Computed values

MS-B86bl predicts that the (100) surface of SnSi3 (space group Pmmn) (6.0 Å film, hydrogen-capped) has an electron affinity of 3.08 eV.
r2SCAN+SOC gives the (100) surface of LaYBi (space group P4/nmm) (9.2 Å film) a work function of 3.13 eV.